Compound  Symmetry  Functional  Result
tetragonal Sr2TiNbO6  P4/mmm, tetragonal  DFT (PBEsol)  N(E) within ~0.2 eV of E_F 0.198 states/eV per atom
GaB3N2P2  P-6m2  DFT (LDA)  C13 4.32 GPa; C33 31.70 GPa; C44 9.20 GPa; Hill-averaged Poisson ratio 0.341